{"formula": "β-trisilicon tetranitride", "case": "missing N atom neighboring Mg replacing Si (VN–MgSi), charge +1, Cs symmetry, local vibrational mode: the highest of 2, mostly of atoms other than the defect's Mg", "xc": "RPBE at r2SCAN's lattice", "harmonic wavenumber [cm-1]": 1190}
{"formula": "cubic indium sesquioxide", "case": "Ge replacing In neighboring C replacing O (GeIn–CO), charge +3, C1 symmetry, local vibrational mode: the 2nd highest of 4, mainly a stretch of O-C", "xc": "HSE06 at r2SCAN's lattice", "remark": "its lab check passed, but had no case like this", "harmonic wavenumber [cm-1]": 1382}
{"formula": "gaseous RuH(CO)", "case": "name: carbonylhydridoruthenium", "xc": "ωB97X-D3(BJ)", "harmonic wavenumber (mode 1 of 6 in ascending order) [cm-1]": 368, "harmonic wavenumber (mode 2 of 6 in ascending order) [cm-1]": 418, "harmonic wavenumber (mode 3 of 6 in ascending order) [cm-1]": 569, "harmonic wavenumber (mode 4 of 6 in ascending order) [cm-1]": 807, "harmonic wavenumber (mode 5 of 6 in ascending order) [cm-1]": 2062, "harmonic wavenumber (mode 6 of 6 in ascending order) [cm-1]": 2145}
{"formula": "α-quartz SiO2", "sg": "P3221", "case": "C on Si's site next to interstitial Li, charge +1, C2 symmetry, local vibrational mode: the 2nd highest of 3, in a phonon gap", "xc": "HSE06 at r2SCAN's lattice", "remark": "its lab check passed, but had no case like this", "harmonic wavenumber [cm-1]": 960}
{"formula": "(001) face of silicon (2×1 structure, rest of the surface covered with H)", "case": "band of the Ge-Si stretch of SiH2 bonded to Cl and Ge (one mode per cell) at the reacting site after the step SiH2Cl2(g) → SiH2Cl* + Cl* (at neighbouring atoms of two dimers in one row (bare Ge and bare Ge)), cell area 2.4 nm²", "xc": "DFT-PBEsol", "remark": "the product may have lower forms", "harmonic wavenumber [cm-1]": 333}
{"formula": "germanium (Ge)", "case": "H interstitial defect neighboring Si at a substitutional site (H_i–Si_Ge), at the measured lattice, charge +1, C3v symmetry, local vibrational mode: the 2nd highest of 4, 2-fold degenerate", "xc": "DFT-HSE06", "harmonic wavenumber (64-site cell, one k-point) [cm-1]": 417}
{"formula": "GaN(0001) with three NH2 and one NH3 per four surface Ga atoms (one adsorbate on each)", "case": "band of the scissor of NH2 bonded to Ga (mixed with the antisymmetric deformation of NH3 bonded to Ga; the highest in wavenumber of 4 such; one mode per cell), cell area 1.0 nm²", "xc": "r2SCAN+rVV10", "remark": "the slab has an unscreened polarization field", "harmonic wavenumber [cm-1]": 1681, "harmonic wavenumber with D in place of H [cm-1]": 1224}
{"formula": "3C-carborundum", "sg": "F-43m", "case": "antisite C on the Si sublattice (CSi), 3C polytype, charge 0, Td symmetry, local vibrational mode: the 2nd highest of 2, 3-fold degenerate, in a phonon gap", "xc": "HSE06 at r2SCAN's lattice", "remark": "its lab check passed, but had no case like this", "harmonic wavenumber [cm-1]": 721}
{"formula": "monoclinic hafnium dioxide", "sg": "P21/c", "case": "Lu replacing Hf neighboring C replacing O (LuHf–CO), charge +3, at a 3-fold site of O, C1 symmetry, local vibrational mode: the 2nd highest of 3, an asymmetric O-C-O stretch", "xc": "DFT-r2SCAN", "remark": "its lab check passed, but had no case like this; the structure may be metastable in r2SCAN", "harmonic wavenumber [cm-1]": 1162, "harmonic wavenumber (¹³C in place of ¹²C at the defect's C) [cm-1]": 1131, "harmonic wavenumber (¹⁸O in place of ¹⁶O at an O 1.33 Å from the defect's C) [cm-1]": 1146}
{"formula": "alpha-aluminium oxide", "sg": "R-3c", "case": "H interstitial defect neighboring Hf replacing Al (H_i–Hf_Al), charge -1, C1 but nearly C3 symmetry, local vibrational mode: the 3rd highest of 3", "xc": "HSE06 at r2SCAN's lattice", "harmonic wavenumber [cm-1]": 1179}
{"formula": "gaseous Ga(OH2)⁻", "case": "triplet, in loosely held pieces, anion of: aquagallium", "xc": "ωB97X-D3(BJ)", "harmonic wavenumber (mode 1 of 6 in ascending order) [cm-1]": 56, "harmonic wavenumber (mode 2 of 6 in ascending order) [cm-1]": 94, "harmonic wavenumber (mode 3 of 6 in ascending order) [cm-1]": 317, "harmonic wavenumber (mode 4 of 6 in ascending order) [cm-1]": 1641, "harmonic wavenumber (mode 5 of 6 in ascending order) [cm-1]": 3728, "harmonic wavenumber (mode 6 of 6 in ascending order) [cm-1]": 3768}
{"formula": "gaseous CFBr⁺", "case": "doublet, cation of: bromofluoromethylene", "xc": "ωB97X-D3(BJ)", "harmonic wavenumber (mode 1 of 3 in ascending order) [cm-1]": 400, "harmonic wavenumber (mode 2 of 3 in ascending order) [cm-1]": 783, "harmonic wavenumber (mode 3 of 3 in ascending order) [cm-1]": 1534}